LC-ωPBE-D3(BJ)/SMD//B3LYP-D4 gives the aqueous cleavage of the Si-Cl bond of Si(SiH3)3-Cl (a cluster model of silicon after a halogen's etch) by water (helped by F⁻) (reactants plus 3 explicit H2O, etchant conc. 1 M, direct non-adduct route) (remark: this method missed its lab check; the change with temperature is unreliable; another of the molecules may react from a side branch more easily; rough, as its top isn't a saddle) a log10 of the Eyring rate per bond in s⁻¹ (80 °C, 1 mol/L of etchant) of 5.3.
r²SCAN-D4/SMD//B3LYP-D4 gives NH3-mediated hydrolytic cleavage of the Si–Si bond of the silicon model cluster SiH2(OH)-SiH3 in water (associative attack at 1 molar etchant, with 3 more water molecules included explicitly) (remark: this method missed its lab check; the change with temperature is unreliable) a log10 of the Eyring rate per bond in s⁻¹ (80 °C, 1 mol/L of etchant) of 3.9.
r²SCAN-D4/SMD//B3LYP-D4 gives the aqueous cleavage of the Si-O bond of Si(CH3)(OH)2-OSi(OH)3 (a cluster model of a low-k organosilicate) by OH⁻ with N(CH3)4⁺ (3 further explicit waters, etchant at 1 mol/L, its parts already together, associative path) (remark: this method missed its lab check; the change with temperature is unreliable) a log10 of the Eyring rate per bond in s⁻¹ (80 °C, 1 mol/L of preassociated etchant) of 1.8.
r²SCAN-D4/SMD//B3LYP-D4 predicts that Si–N bond cleavage in Si(CH3)(NH2)2-NHSiH3 (a cluster model of SiCN) by aqueous F⁻ in the presence of NH4⁺ (with 3 extra water molecules treated explicitly, 1 mol L⁻¹ preassembled etchant, via an associative pathway) (remark: this method missed its lab check; the change with temperature is unreliable; probably overstates the barrier, as another protonated group would leave first; ωB97M-V's Si-N barriers are far below those from measured etch rates) has a log10 of the Eyring rate per bond in s⁻¹ (80 °C, 1 mol/L of preassociated etchant) of 4.4.
ωB97M-V/C-PCM//B3LYP-D4 gives hydrolytic Si–N scission mediated by aqueous H3PO4 in a Si(NH2)3-NHSiH3 cluster representing silicon nitride (associative attack at 1 molar etchant, with 3 more water molecules included explicitly) (remark: this method missed its lab check; the change with temperature is unreliable; probably overstates the barrier, as another protonated group would leave first; a lower path may exist; ωB97M-V's Si-N barriers are far below those from measured etch rates) a log10 of the Eyring rate per bond in s⁻¹ (80 °C, 1 mol/L of etchant) of 7.1 and a log10 of the Eyring rate per bond in s⁻¹ (160 °C, 1 mol/L of etchant) of 7.5.
PBE0-D3(BJ)/SMD//B3LYP-D4 gives SiH3-GeH3 Si-Ge bond oxidation by peracetic acid (PAA) with HF in water, cluster model of SiGe (+3 explicit H2O, [preassociated etchant] = 1 M, one-step oxidation) (remark: this method missed its lab check; the change with temperature is unreliable; ωB97M-V's barriers for Ge and SiGe are far above those from measured etch rates) a log10 of the Eyring rate per bond in s⁻¹ (80 °C, 1 mol/L of preassociated etchant) of -3.8.
PBE0-D3(BJ)/SMD//B3LYP-D4 predicts that the aqueous In–As oxidation reaction between Cl2 and the In(OH)2(H2O)–AsH2 molecular cluster model of InAs (explicit solvation by 3 extra waters, 1 molar etchant, oxidation in more than one elementary step) (remark: this method missed its lab check; the change with temperature is unreliable; another path, with a much lower barrier, may be taken instead; rough, as its top isn't a saddle; the metal has fewer neighbors than in many solids, so may react far more easily than its film; the metal may hold too few waters; ωB97M-V's barriers on metals are below measured ones) has a log10 of the Eyring rate per bond in s⁻¹ (80 °C, 1 mol/L of etchant) of 11.6.
r²SCAN-D4/SMD//B3LYP-D4 gives the reaction GeH2(GeH3)-GeH3 + HF2⁻ (Ge-Ge cleavage, aqueous, Ge cluster model) (reactants plus 4 explicit H2O, etchant conc. 1 M, direct non-adduct route) (remark: this method missed its lab check; the change with temperature is unreliable; rough, as its top isn't a saddle; ωB97M-V's barriers for Ge and SiGe are far above those from measured etch rates) a log10 of the Eyring rate per bond in s⁻¹ (80 °C, 1 mol/L of etchant) of -9.7.
r²SCAN-D4/SMD//B3LYP-D4 predicts that the aqueous cleavage of the Cd-Te bond of Cd(OH)(H2O)2-TeH (a cluster model of CdTe) by HF (3 further explicit waters, etchant at 1 mol/L, a path on which the metal first binds the new group) (remark: this method missed its lab check; the change with temperature is unreliable; the metal has fewer neighbors than in many solids, so may react far more easily than its film; the metal may hold too few waters; ωB97M-V's barriers on metals are below measured ones) has a log10 of the Eyring rate per bond in s⁻¹ (80 °C, 1 mol/L of etchant) of 2.6.
ωB97M-V/C-PCM//B3LYP-D4 predicts that the cleavage of the Si–O bond in Si(OH)F2-OH by aqueous H2PO4⁻ (associative attack at 1 molar etchant, with 3 more water molecules included explicitly) (remark: this method missed its lab check; the change with temperature is unreliable) has a log10 of the Eyring rate per bond in s⁻¹ (80 °C, 1 mol/L of etchant) of 6.2 and a log10 of the Eyring rate per bond in s⁻¹ (160 °C, 1 mol/L of etchant) of 7.1.
PBE0-D3(BJ)/SMD//B3LYP-D4 gives HF2⁻-induced rupture of the Si–Si bond in the model silicon cluster SiH3-SiH3 in water (no extra explicit waters, [etchant] = 1 mol/L, by an associative mechanism) (remark: this method missed its lab check; the change with temperature is unreliable; B3LYP-D4 and ωB97M-V disagree, so the saddle may be misplaced; with so few waters the barrier may be far off) a log10 of the Eyring rate per bond in s⁻¹ (80 °C, 1 mol/L of etchant) of 0.9.
DLPNO-CCSD(T)/CBS//B3LYP-D4 plus ωB97M-V/SMD solvation gives the aqueous cleavage of the Si-F bond of Si(OH)3-F by water (2 further explicit waters, in pure water, associative path) (remark: this method missed its lab check; the change with temperature is unreliable) a log10 of the Eyring rate per bond in s⁻¹ (80 °C, in pure water) of -2.2 and a log10 of the Eyring rate per bond in s⁻¹ (160 °C, in pure water) of -1.2.
LC-ωPBE-D3(BJ)/SMD//B3LYP-D4 gives the aqueous cleavage of the Si-N bond of Si(SiH3)2(NH2)-NHSiH3 (a cluster model of silicon-rich nitride) by water (3 further explicit waters, in pure water, associative path) (remark: this method missed its lab check; the change with temperature is unreliable; ωB97M-V's Si-N barriers are far below those from measured etch rates) a log10 of the Eyring rate per bond in s⁻¹ (80 °C, in pure water) of 0.7 and a log10 of the Eyring rate per bond in s⁻¹ (160 °C, in pure water) of 1.3.
ωB97M-V/C-PCM//B3LYP-D4 predicts that the aqueous oxidation of the Si-Ge bond of SiH2(GeH3)-GeH3 (a cluster model of SiGe) by HO2⁻ (no further explicit waters, etchant at 1 mol/L, multistep oxidation) (remark: this method missed its lab check; the change with temperature is unreliable; another path, with a much lower barrier, may be taken instead; with so few waters the barrier may be far off; ωB97M-V's barriers for Ge and SiGe are far above those from measured etch rates) has a log10 of the Eyring rate per bond in s⁻¹ (80 °C, 1 mol/L of etchant) of 7.7.
PBE0-D3(BJ)/SMD//B3LYP-D4 gives the aqueous cleavage of the Si-Si bond of Si(NH2)3-SiH3 (a cluster model of silicon-rich nitride) by water (in neat water with 3 additional explicit waters, associative route) (remark: this method missed its lab check; the change with temperature is unreliable) a log10 of the Eyring rate per bond in s⁻¹ (80 °C, in pure water) of 1.1 and a log10 of the Eyring rate per bond in s⁻¹ (160 °C, in pure water) of 1.8.
PBE0-D3(BJ)/SMD//B3LYP-D4 predicts that Ge-Si bond oxidation by H2O2 + NH3 in water (SiGe, cluster model Ge(SiH3)3-SiH3) (3 more explicit waters, c(etchant) = 1 mol/L, etchant preassembled, oxidation in multiple steps) (remark: this method missed its lab check; the change with temperature is unreliable; ωB97M-V's barriers for Ge and SiGe are far above those from measured etch rates) has a log10 of the Eyring rate per bond in s⁻¹ (80 °C, 1 mol/L of preassociated etchant) of 1.5.
ωB97M-V/C-PCM//B3LYP-D4 gives aqueous-phase scission of the zinc–tellurium bond in Zn(OH)(H2O)2-TeH (a molecular model for ZnTe) by HBr (3 more waters included explicitly, 1 mol dm⁻³ etchant with its components already associated, metal first takes up the new ligand) (remark: this method missed its lab check; the change with temperature is unreliable; the metal has fewer neighbors than in many solids, so may react far more easily than its film; the metal may hold too few waters; ωB97M-V's barriers on metals are below measured ones) a log10 of the Eyring rate per bond in s⁻¹ (80 °C, 1 mol/L of preassociated etchant) of 6.4.
ωB97M-V/C-PCM//B3LYP-D4 predicts that the cleavage of the Ge–Ge bond in GeH2(GeH3)-GeH3 (Ge cluster model) by F⁻ in aqueous solution (reactants plus 4 explicit H2O, etchant conc. 1 M, direct non-adduct route) (remark: this method missed its lab check; the change with temperature is unreliable; ωB97M-V's barriers for Ge and SiGe are far above those from measured etch rates) has a log10 of the Eyring rate per bond in s⁻¹ (80 °C, 1 mol/L of etchant) of -10.0.
DLPNO-CCSD(T)/CBS//B3LYP-D4 plus ωB97M-V/SMD solvation gives the aqueous oxidation of the Si-P bond of SiH2(OH)-PH2 (a cluster model of phosphorus-doped silicon) by H2O2 with HCl (3 more explicit waters, c(etchant) = 1 mol/L, etchant preassembled, oxidation in multiple steps) (remark: this method missed its lab check; the change with temperature is unreliable) a log10 of the Eyring rate per bond in s⁻¹ (80 °C, 1 mol/L of preassociated etchant) of -1.4.
ωB97M-V/C-PCM//B3LYP-D4 gives the wet-chemical oxidation of the Si-C bond of the low-k organosilicate model cluster Si(OSiH3)(OH)2-CH3 by H2O2 with F⁻ in water (3 more explicit waters, c(etchant) = 1 mol/L, etchant preassembled, oxidation in multiple steps) (remark: this method missed its lab check; the change with temperature is unreliable) a log10 of the Eyring rate per bond in s⁻¹ (80 °C, 1 mol/L of preassociated etchant) of -12.3.
r²SCAN-D4/SMD//B3LYP-D4 gives H2O2-mediated Sc-N cleavage of cluster Sc(OH)2(H2O)-NHSc(OH)2(H2O) (modelling ScN) in aqueous solution, O-O bond kept (3 extra explicit H2O, [etchant] = 1 M, incoming ligand coordinates to the metal first) (remark: this method missed its lab check; the change with temperature is unreliable; the metal has fewer neighbors than in many solids, so may react far more easily than its film; the metal may hold too few waters; ωB97M-V's barriers on metals are below measured ones; forms with a further bridge, which can be much lower, were left out) a log10 of the Eyring rate per bond in s⁻¹ (80 °C, 1 mol/L of etchant) of 5.5.
ωB97M-V/C-PCM//B3LYP-D4 gives the aqueous cleavage of the Si-Si bond of SiH-Si at a corner of a ten-atom cage cut from silicon and capped with H, as on a (111) face (a cluster model of silicon) by HF with H3O⁺ (microsolvated by 3 additional H2O, c(preassociated etchant) = 1 mol/L, direct path without an adduct) (remark: this method missed its lab check; the change with temperature is unreliable) a log10 of the Eyring rate per bond in s⁻¹ (80 °C, 1 mol/L of preassociated etchant) of -14.6.
ωB97M-V/SMD//B3LYP-D4 predicts that Ge-Si bond oxidation by H2O2 + HCl in water (SiGe, cluster model GeH2(SiH3)-SiH3) (+3 explicit H2O, [preassociated etchant] = 1 M, one-step oxidation) (remark: this method missed its lab check; ωB97M-V's barriers for Ge and SiGe are far above those from measured etch rates) has a log10 of the Eyring rate per bond in s⁻¹ (25 °C, 1 mol/L of preassociated etchant) of -10.3.
PBE0-D3(BJ)/SMD//B3LYP-D4 gives OH⁻-mediated Si–O bond scission in the SiO2 model cluster SiF3-OSiF3 in water (associative attack at 1 molar etchant, with 3 more water molecules included explicitly) (remark: this method missed its lab check; the change with temperature is unreliable) a log10 of the Eyring rate per bond in s⁻¹ (80 °C, 1 mol/L of etchant) of 5.7.
LC-ωPBE-D3(BJ)/SMD//B3LYP-D4 predicts that the aqueous cleavage of the W-O bond of WO2(OH)-OWO2OH (a cluster model of WO3) by F⁻ (3 further explicit waters, etchant at 1 mol/L, a path on which the metal first binds the new group) (remark: this method missed its lab check; the change with temperature is unreliable; rough, as its top isn't a saddle; the metal has fewer neighbors than in many solids, so may react far more easily than its film; the metal may hold too few waters; ωB97M-V's barriers on metals are below measured ones; forms with a further bridge, which can be much lower, were left out) has a log10 of the Eyring rate per bond in s⁻¹ (80 °C, 1 mol/L of etchant) of 7.9.
LC-ωPBE-D3(BJ)/SMD//B3LYP-D4 predicts that the attack of water on silicon (modeled by the Si(SiH3)(OH)2-H cluster), aided by H3PO4(aq), with rupture of the Si–H bond (associative attack at 1 molar etchant, with 3 more water molecules included explicitly) (remark: this method missed its lab check; the change with temperature is unreliable) has a log10 of the Eyring rate per bond in s⁻¹ (80 °C, 1 mol/L of etchant) of -2.2 and a log10 of the Eyring rate per bond in s⁻¹ (160 °C, 1 mol/L of etchant) of -1.2.
LC-ωPBE-D3(BJ)/SMD//B3LYP-D4 gives the aqueous oxidation of the Ge-H bond of GeH3-H by ClO⁻ (3 further explicit waters, etchant at 1 mol/L, one-step oxidation) (remark: this method missed its lab check; the change with temperature is unreliable; B3LYP-D4 and ωB97M-V disagree, so the saddle may be misplaced; only the oxidant's O transfer was searched, and its Cl transfer may be much faster; ωB97M-V's barriers for Ge and SiGe are far above those from measured etch rates) a log10 of the Eyring rate per bond in s⁻¹ (80 °C, 1 mol/L of etchant) of -12.1.
ωB97M-V/C-PCM//B3LYP-D4 predicts that the aqueous cleavage of the Ge-Si bond of GeH(OH)2-SiH3 (a cluster model of SiGe) by water (helped by H3PO4) (3 further explicit waters, etchant at 1 mol/L, direct path with no adduct) (remark: this method missed its lab check; the change with temperature is unreliable; ωB97M-V's barriers for Ge and SiGe are far above those from measured etch rates) has a log10 of the Eyring rate per bond in s⁻¹ (80 °C, 1 mol/L of etchant) of -15.6 and a log10 of the Eyring rate per bond in s⁻¹ (160 °C, 1 mol/L of etchant) of -12.3.
PBE0-D3(BJ)/SMD//B3LYP-D4 predicts that the aqueous reaction of H3PO4 with the Ga-silicate model cluster [Ga(OH)3-OSi(OH)3]⁻ to break the Ga-O bond (3 extra explicit H2O, [etchant] = 1 M, incoming ligand coordinates to the metal first) (remark: this method missed its lab check; the change with temperature is unreliable; the metal has fewer neighbors than in many solids, so may react far more easily than its film; the metal may hold too few waters; ωB97M-V's barriers on metals are below measured ones; forms with a further bridge, which can be much lower, were left out) has a log10 of the Eyring rate per bond in s⁻¹ (80 °C, 1 mol/L of etchant) of 7.0 and a log10 of the Eyring rate per bond in s⁻¹ (160 °C, 1 mol/L of etchant) of 8.1.
LC-ωPBE-D3(BJ)/SMD//B3LYP-D4 predicts that F⁻ attack on a Ge(OH)3-OGe(OH)3 cluster representing GeO2 with Ge–O bond rupture in aqueous medium (associative attack at 1 molar etchant, with 6 more water molecules included explicitly) (remark: this method missed its lab check; the change with temperature is unreliable) has a log10 of the Eyring rate per bond in s⁻¹ (80 °C, 1 mol/L of etchant) of 4.7.
LC-ωPBE-D3(BJ)/SMD//B3LYP-D4 predicts that the aqueous oxidation of the Ge-Ge bond of GeH3-GeH3 (a cluster model of germanium) by H2O2 with NH3 (3 further explicit waters, etchant at 1 mol/L, its parts already together, one-step oxidation) (remark: this method missed its lab check; the change with temperature is unreliable; ωB97M-V's barriers for Ge and SiGe are far above those from measured etch rates) has a log10 of the Eyring rate per bond in s⁻¹ (80 °C, 1 mol/L of preassociated etchant) of -14.0.
PBE0-D3(BJ)/SMD//B3LYP-D4 gives the aqueous cleavage of the Si-Br bond of Si(SiH3)3-Br (a cluster model of silicon after a halogen's etch) by OH⁻ (3 further explicit waters, etchant at 1 mol/L, direct path with no adduct) (remark: this method missed its lab check; the change with temperature is unreliable; rough, as its top isn't a saddle) a log10 of the Eyring rate per bond in s⁻¹ (80 °C, 1 mol/L of etchant) of 6.3.